DFT results

[HSE06] Ni₂PdGe₂ (Pm), (010)-oriented surface, 9.2 Å slab: near-Fermi-level density of states (DOS, window half-width ≈ 0.2 eV) = 0.363 states/eV per atom
[r²SCAN] CoRu₃Ca₂Ge₄ (P4̄m2), Os_Ru (site 1 of 3), site fraction 1/9: lattice parameter a = 4.162 Å, c-axis lattice parameter = 10.15 Å, mean distance between the dopant and its 4 nearest neighbours = 2.400 Å, volume change per atom = 0.094 %